Relaxed structures from a DFT study of these cases:
- dicobalt hexacarbonyl tert-butylacetylene adsorbed on methylated amorphous SiO2 (a model of SiOCH), with 2.8 Si-CH3 and 1.4 OH per nm²
- the reaction CCTBA → Co2(CO)5(C6H10)* + CO (CCTBA = dicobalt hexacarbonyl tert-butylacetylene) on methylated amorphous SiO2 (a model of SiOCH), with 2.8 Si-CH3 and 1.4 OH per nm²
- the reaction O-H* + CCTBA → O-Co2(CO)6(C6H10·H)* (CCTBA = dicobalt hexacarbonyl tert-butylacetylene) on methylated amorphous SiO2 (a model of SiOCH), with 2.8 Si-CH3 and 1.4 OH per nm²

They can include metastable forms and reference structures, such as a clean host or a free molecule. Learned potentials proposed many of the starting structures, and made any amorphous part.

A slab (C15Co2H30O61Si29), relaxed in r2SCAN+rVV10 with the first 34 atoms held:
137
Lattice="12.0481 0 0 -0.1842 12.0409 0 0 0 35" pbc="T T F"
H 6.495 8.504 6
H 1.397 2.37 6.221
H 5.891 4.253 6.189
H 11.44 11.547 6.236
O 0.269 11.591 6.618
O 0.771 2.226 6.933
O 8.161 3.645 7.092
H 10.633 4.226 7.212
Si 6.606 3.958 7.436
Si 6.571 8.685 7.449
Si 0.771 0.764 7.654
O 7.192 10.182 7.743
H 2.94 4.14 7.884
Si 9.444 3.98 8.027
O 5.941 2.668 8.147
O 7.549 7.546 8.092
O 5.076 8.57 8.086
O 2.237 0.405 8.21
O 6.488 5.182 8.481
O 9.145 0.083 8.704
O 11.695 0.874 8.784
O 9.067 5.368 8.81
O 3.884 10.753 8.875
O 9.703 2.679 8.951
Si 7.654 6.183 8.968
Si 7.948 10.878 9.001
Si 3.326 0.06 9.346
Si 10.2 1.178 9.301
Si 4.285 9.267 9.312
O 8.806 9.659 9.647
O 2.968 8.441 9.835
O 6.863 11.426 10.101
O 5.329 9.28 10.562
O 2.308 11.819 10.685
Si 3.018 4.298 9.33
O 3.007 5.893 9.469
O 4.47 1.166 9.662
Si 5.367 2.514 9.67
O 4.388 3.749 9.989
O 1.809 3.589 10.148
O 7.312 6.458 10.519
Si 2.847 7.024 10.582
O 6.534 2.617 10.813
O 10.331 1.094 10.902
Si 9.199 9.482 11.214
O 1.406 6.791 11.293
O 11.728 3.277 11.533
O 10.673 10.041 11.489
O 4.136 7.03 11.58
Si 1.301 3.319 11.664
O 9.023 7.968 11.716
Si 7.091 11.468 11.717
Si 10.464 2.353 11.909
O 9.033 3.162 11.863
Si 4.972 8.398 11.916
Si 7.576 2.408 12.041
Si 7.681 7.087 11.955
Si 2.01 0.292 12.133
O 7.947 0.844 12.063
O 8.172 10.349 12.098
O 1.955 1.927 12.219
O 0.323 11.825 12.358
O 6.412 7.961 12.511
O 1.697 4.573 12.641
O 5.863 11.279 12.747
Si 1.164 6.12 12.76
Si 11.43 10.602 12.798
O 3.981 9.248 12.864
O 8.011 5.97 13.046
O 0.248 9.343 13.31
O 2.749 11.62 13.255
O 10.765 1.826 13.396
O 11.711 6.114 13.377
O 7.072 2.751 13.541
O 1.94 7.176 13.738
H 9.191 3.904 13.752
O 10.408 11.256 13.902
Si 3.363 10.28 13.953
Si 1.136 8.471 14.355
Si 5.972 11.242 14.418
Si 10.294 0.72 14.469
O 9.149 4.281 14.641
Si 8.502 5.785 14.595
H 7.098 9.12 14.576
H 8.283 10.397 14.812
O 6.231 0.723 14.94
O 8.777 1.032 14.859
Si 7.363 1.878 14.931
O 2.259 9.509 14.869
O 4.531 10.715 14.949
Si 11.312 6.463 14.961
O 9.727 6.806 14.963
C 7.263 10.096 15.034
H 6.217 5.553 15.45
O 0.08 7.837 15.402
H 0.116 1.012 15.701
C 7.111 6.1 15.747
H 6.873 7.166 15.734
H 1.915 0.141 15.755
O 11.205 0.985 15.81
H 11.409 4.151 15.783
H 0.876 5.029 16.09
C 11.834 5.108 16.086
H 7.153 9.998 16.115
H 3.264 1.08 16.377
H 1.646 1.763 16.495
C 7.2 2.804 16.499
H 6.334 3.466 16.48
C 2.216 0.828 16.555
H 8.085 3.384 16.745
H 7.361 5.835 16.775
H 11.636 9.904 16.88
H 11.519 5.311 17.112
H 7.035 2.066 17.287
H 2.612 10.263 17.313
C 11.675 10.752 17.549
C 8.982 12.008 17.733
Co 10.888 0.365 17.761
C 2.04 0.17 17.936
H 3.856 11.381 17.888
O 7.868 11.743 17.851
C 0.442 11.706 18.037
C 2.833 11.033 18.052
C 10.937 1.969 18.523
H 3.364 1.59 18.888
C 2.35 1.203 19.017
H 1.653 2.041 18.975
H 2.782 10.589 19.046
O 10.958 2.987 19.051
Co 11.438 10.868 19.481
C 9.937 9.914 19.635
O 8.986 9.283 19.687
H 2.284 0.755 20.009
C 0.506 9.679 20.114
O 1.218 8.885 20.529
C 11.686 0.038 20.78
O 11.716 0.838 21.596
